r2SCAN-D4/SMD//B3LYP-D4 with no outer waters predicts that the aqueous conversion of [Co(C6H12NO4)(H2O)2]⁺ (distorted octahedral, quartet, ligand bound by 2 alcohol OH, 1 amine N and 1 carboxyl O, protonated at coordinated alcohol O ×2) to [Co(C6H12NO4)(H2O)]⁺ (trigonal bipyramidal, quartet, ligand bound by 2 alcohol OH, 1 amine N and 1 carboxyl O, protonated at coordinated alcohol O ×2) (balanced by liquid water; ligand, in any protonation state: bicinate) (remark: not checked against measurements) has a standard Gibbs energy change (ΔG°, 25 °C) of 8.5 kJ mol⁻¹.